{"formula": "NbNi9Al2", "sg": "P4/mmm", "xc": "PET-OMat-S (machine-learned potential)", "formation energy per atom [eV/atom]": -0.40}
{"formula": "Na3BiSbCl9", "sg": "P3m1", "xc": "PBE", "D_calc [g cm⁻³]": 2.376, "mean nearest-neighbour distance [Å]": 2.646, "unit cell dimension a [Å]": 7.865, "unit-cell edge length c [Å]": 9.377, "average Na-site bond length (12 nearest neighbors) [Å]": 3.889}
{"formula": "Pb2Sn2SeTe3", "sg": "Pmmm", "xc": "HSE03", "computed band gap [eV]": 0.00}
{"formula": "Ru3Rh", "sg": "P-6m2", "case": "-1.5% biaxial strain in the (0001) plane", "xc": "PET-MAD-S 1.6 (machine-learned potential)", "atomic volume [Å3/atom]": 13.3}
{"formula": "Ca3HfTi2O9", "sg": "P-3m1", "xc": "MACE-MPA-0 (machine-learned potential)", "remark": "without LO-TO splitting", "highest Γ-point phonon frequency [1/cm]": 886}
{"formula": "Ti2Ru2AsP", "sg": "P-6", "case": "on the lattice of Hf2Ru2AsP", "xc": "r2SCAN+rVV10", "density of states within about 0.4 eV of the Fermi energy [states/eV per atom]": 0.625}
{"formula": "wurtzite zinc selenide", "observed": "band gap = 2.8 eV (wurtzite, 0 K, direct)", "xc": "PW91", "computed band gap [eV]": 1.37}
{"formula": "SiGe", "sg": "Pmma", "case": "+2.4% biaxial strain in the (100) plane", "xc": "Tersoff (force field)", "lowest zone-center optical phonon frequency (negative if imaginary) [1/cm]": 178.9}
{"formula": "HfReS3Se", "sg": "P3m1", "case": "on the lattice of MoReS3Se", "xc": "vdW-DF-C09", "density of states within about 0.2 eV of the Fermi energy [states/eV per atom]": 0.831}
{"formula": "BiSbTe3", "sg": "Immm", "xc": "SevenNet-l3i5 (machine-learned potential)", "formation energy per atom [eV/atom]": -0.06}
{"formula": "cubic zinc sulfide", "case": "+3% shear strain between [110] and [001]", "observed": "unstrained ZnS (zinc-blende, F-43m): band gap = 3.67 eV (298 K, direct, optical absorption)", "xc": "GW (G0W0 from LDA)", "computed band gap [eV]": 3.30}
{"formula": "Mn3CoNi8", "sg": "P4/mmm", "case": "+2.25% shear strain between [001] and [100]", "xc": "LDA", "density of states within about 0.4 eV of the Fermi energy [states/eV per atom]": 1.199, "spin polarisation near the Fermi level [%]": 30.74, "largest atomic spin magnetic moment [μB]": 2.693, "strain energy Es [meV atom⁻¹]": 2.511, "tangential stress [GPa]": 3.535}
{"formula": "HfTi3O8", "sg": "Cm", "xc": "GW (G0W0 from PBE)", "computed direct band gap [eV]": 4.784}
{"formula": "tetragonal strontium carbide", "sg": "I4/mmm", "case": "+3% uniaxial strain along [110]", "xc": "PBE", "average lateral strain [%]": -0.393}
{"formula": "WMoRu6", "sg": "P-6m2", "case": "+2% biaxial strain in the (0001) plane", "xc": "r2SCAN+SOC", "density of states within about 0.2 eV of the Fermi energy [states/eV per atom]": 1.004}
{"formula": "RuCo5Ni", "sg": "Cm", "case": "-1.2% uniaxial strain along [010]", "xc": "PET-OMat-S (machine-learned potential)", "atomic volume [Å3/atom]": 11.2}
{"formula": "Sr2HfPbO6", "sg": "P4/mmm", "case": "at 6 GPa", "xc": "PBEsol", "bulk modulus B [GPa]": 178}
{"formula": "Co2NiSi6", "sg": "P-3m1", "case": "-0.5% biaxial strain in the (0001) plane", "xc": "PBEsol", "density of states within about 0.2 eV of the Fermi energy [states/eV per atom]": 0.230, "mean in-plane stress (negative in compression) [GPa]": -1.812}
{"formula": "NbW2SnSi5", "sg": "Cm", "xc": "PBEsol", "computed band gap [eV]": 0.00}
{"formula": "Ge5SnN8", "sg": "I-4", "xc": "LDA", "D_calc [g cm⁻³]": 6.050, "mean nearest-neighbour distance [Å]": 1.843, "unit cell dimension a [Å]": 6.859, "unit-cell edge length c [Å]": 6.930, "average Sn-site bond length (4 nearest neighbors) [Å]": 1.990}
{"formula": "anti-NiAs-type niobium nitride", "xc": "AM05", "density of states within about 0.2 eV of the Fermi energy [states/eV per atom]": 0.314}
{"formula": "ZrNbN2", "sg": "P4/mmm", "xc": "PBE", "bulk modulus B [GPa]": 276}
{"formula": "Au2AgSn", "sg": "P-6m2", "xc": "LDA", "atomic volume [Å3/atom]": 20.6}
{"formula": "SnSSe", "sg": "Cm", "xc": "PBE+D3(BJ)", "minimum first-shell distance around Sn [Å]": 2.571, "largest Sn–ligand distance in the first coordination shell [Å]": 2.732}